DFT results

3C-SiC (space group F-43m), Mg on Si's site, 3C polytype, charge -1, spin 1/2, about C3v symmetry, nucleus: C with 3 Si at 1.86 Å and 1 Mg at 2.20 Å, with the most spin
functional: HSE06
isotropic ¹³C hyperfine coupling constant: 50.7 MHz
dipolar part of the ¹³C hyperfine interaction, (A∥ − A_iso)/2: 53.1 MHz
Voronoi spin population of the atom: 0.564 electrons
s-orbital spin population in the atom's PAW sphere: 0.017 electrons
PAW-sphere p spin population of the atom: 0.299 electrons

gas-phase ion-pair formation e⁻ + La(OH)(OiPr)2 → La(OH)(OiPr)⁺ + OiPr⁻ + e⁻
functional: PBE0-D3(BJ)//ωB97X-D3(BJ)
remark: not checked against measurements
thermochemical threshold at 0 K: 7.69 eV

H2(ads) → 2 H(ads) on Ru(0001) covered with 9.8 NH nm⁻², slab cell with a surface area of 1.02 nm²
functional: RPBE//rev-vdW-DF2
remark: not checked against measurements
energy change of the surface reaction, each species adsorbed on its own: 0.06 eV

amorphous In-Ga-Zn-O (In:Ga:Zn = 1:3:2), O atom (bonded to 1 In, 1 Ga and 2 Zn; 2.78 Å from the defect) at an O vacancy (charge +2; the missing O was bonded to 2 Ga and 1 Zn; nearest metals Ga at 1.9 Å, Zn at 2.1 Å, Ga at 2.6 Å, Ga at 3.2 Å and Zn at 3.3 Å)
functional: LAK on r2SCAN geometries
remark: such values missed their lab check; a learned potential made the glass
¹⁷O quadrupole coupling constant (C_Q): -3.94 MHz

β-Si3N4, pair made of Ge on the Si site and Ti on the Si site (GeSi–TiSi), charge 0, atom: Ge with 4 N at 1.82 to 1.83 Å, part of the defect
functional: r2SCAN ΔSCF
remark: such values missed their lab check
Ge 2p XPS chemical shift vs. Ge on the Si site (q = 0): -0.06 eV
initial-state Ge 2p binding-energy shift with respect to the Ge_Si defect with charge 0: -0.02 eV
final-state screening term in ΔE_B(Ge 2p) relative to Ge_Si(q = 0): -0.04 eV

perovskite superlattice with SrTiO3 and CaTiO3 layered parallel to the (110) plane, 3 and 1 cation planes in turn, stress-free, space group Pnc2
functional: r2SCAN+rVV10
remark: not checked against measurements
Ca effective coordination number: 8.3
maximum displacement of calcium atoms from their ideal sites: 0.34 Å
average Ti bond length: 1.947 Å
d_min of Ti bonds: 1.849 Å
Ti effective coordination number: 5.8
maximum displacement of titanium atoms from their ideal sites: 0.13 Å

amorphous In-Ga-Zn-O (In:Ga:Zn = 3:2:1), O atom (bonded to 1 In, 1 Ga and 1 Zn; 3.05 Å from the defect) at an O vacancy holding two H (charge +2; as one H on metal and a hydroxyl; the missing O was bonded to 2 In, 1 Ga and 1 Zn; nearest metals Zn at 1.8 Å, Ga at 1.9 Å, In at 2.8 Å, In at 2.8 Å and In at 3.2 Å)
functional: r2SCAN
remark: not checked against measurements; a learned potential made the glass; without the cell's charged background, about 0.2 eV higher per unit of positive charge; with the core hole its sign may differ
O 1s BE shift (initial state only) vs. mean O BE of the defect-free film: 0.01 eV
O 1s binding energy shift without final-state effects, relative to the same atom in the absence of the defect: 0.19 eV

polar orthorhombic (Pca21) HfO2 with Al on 6.25% of the cation sites and Ta on 6.25% of the cation sites, epitaxial constraint: polar phase (001), biaxial strain +2%, orientation of lowest energy for this phase, 1 SQS, Hf28Al2Ta2O64
functional: r2SCAN
remark: not checked against measurements
shortest cell edge in the pseudocubic setting: 4.954 Å
pseudocubic lattice parameter b_pc, with a_pc ≤ b_pc ≤ c_pc: 5.091 Å
longest pseudocubic lattice parameter: 5.362 Å

free-standing (10-10) film of 4 cation layers cut from hexagonal (P-3m1) La2O3, indices based on a 3.9 × 3.9 × 6.1 Å unit cell, 2×1 supercell, coverage of 2 H2O per 48 Å² on each side
functional: r2SCAN+rVV10
remark: not checked against measurements; sensitive to the arrangement of H
interlayer separation Δz between cation planes 1 and 2 (plane 1 on the higher-vacuum-level side): 3.344 Å
interlayer separation Δz between cation planes 2 and 3 (plane 1 on the higher-vacuum-level side): 3.431 Å
interlayer separation Δz between cation planes 3 and 4 (plane 1 on the higher-vacuum-level side): 3.355 Å

F at a Σ = 19 (116)[1-10] symmetric tilt GB in body-centred cubic W, solute concentration at the boundary of 1 atom/0.62 nm²
functional: r2SCAN
remark: not checked against measurements; the host has moments that may be an artifact
solute energy at the fracture surface, left in place after cleavage, relative to substitutional solution in bulk W (negative = segregates): -6.94 eV

Cu (space group Fm-3m, No. 225), random substitution of copper by palladium, defect-to-lattice-site ratio 25.0:100
functional: PBEsol
atomic RMSD from ideal lattice sites: 0.08 Å
largest principal strain against the equal-volume perfect lattice in any cell, good to 2 points: 0.3 %

conversion of one adsorbed N2H4 to 2 adsorbed NH2 species on the molybdenum (110) surface precovered by N(CH3)2 at an areal density of 4.5 per nm², slab cell with a surface area of 1.12 nm²
functional: r2SCAN+rVV10//rev-vdW-DF2
remark: the same calculation in rev-vdW-DF2 missed its lab check on clean surfaces' barriers; the layer rearranges into a higher form than its reference, and a lower one may exist; the barrier may be too high, as the path starts above the reactants' lowest state
energy barrier for the surface reaction from the adsorbed initial state: 0.90 eV
reverse E_a relative to isolated adsorbed products: 3.99 eV